SrOs2O6 [#193] by DFT-r2SCAN (remark: doubtful: two programs disagree under PBEsol) -> mean distance from the Os site to its 6 nearest neighbours 1.955 Å
OsInO4 [P21/c] by DFT-r2SCAN -> mean distance from the Os site to its 6 nearest neighbours 1.968 Å